Calculated properties

compound	space group	theory	volume [Å³/atom]
Ca2GeS3	P-3m1, #164	HSE06	22.3
Al3MoSc2	R-3m, #166	r2SCAN	18.0
HfN6Nb4Ta	P-6m2, #187	PBEsol	10.6
BiGa4NP2	R3m, #160	rMS-RPBEl	20.9